Simulation summary

Q: What does r2SCAN give for Os migration by the vacancy mechanism in Cu [Fm-3m] (on Cu's site, paired with a vacancy of Cu)?
A: The osmium Bader net charge in the minimum-energy state is -0.42 e, the magnetic moment of Os in the lowest-energy state is 0 μ_B, the ΔV_rel (ground state) is 0.2 Å^3 and the nearest osmium-copper separation in the lowest-energy state is 2.55 Å.

Q: What does r2SCAN give for Ni-site Os (OsNi) in Ni₂Si (dinickel silicide) [Pnma, orthorhombic] (lowest-energy inequivalent site)?
A: The partial charge on osmium from Bader analysis is -1.03 e, the Os site moment, m(Os) is 0 μ_B, the relaxation volume is 5.0 Å^3, the shortest osmium-silicon distance is 2.38 Å and the shortest osmium-nickel distance is 2.60 Å.

Task: estimate the r2SCAN result for vacancy-mediated migration of Os in Ru (ruthenium) [P6₃/mmc, hexagonal] (replacing ruthenium, with a ruthenium-site vacancy as its partner).
Answer: osmium Bader net charge in the minimum-energy state -0.13 e, magnetic moment of Os in the lowest-energy state 0 μ_B, ΔV_rel (ground state) -3.7 Å^3 and nearest osmium-ruthenium separation in the lowest-energy state 2.63 Å

Q: What does r2SCAN give for N-site Os (OsN) in TaN (tantalum nitride) [P-62m, hexagonal]?
A: The partial charge on osmium from Bader analysis is -1.39 e, the Os site moment, m(Os) is 0 μ_B, the relaxation volume is 16.9 Å^3, the shortest osmium-tantalum distance is 2.25 Å and the shortest osmium-nitrogen distance is 2.26 Å.

Q: What does r2SCAN give for Os in an interstitial position (Osᵢ) in ZrC (zirconium carbide) [Fm-3m, cubic]?
A: The partial charge on osmium from Bader analysis is 0.14 e, the Os site moment, m(Os) is 0 μ_B, the relaxation volume is 25.9 Å^3, the shortest osmium-carbon distance is 1.95 Å and the shortest osmium-zirconium distance is 2.24 Å.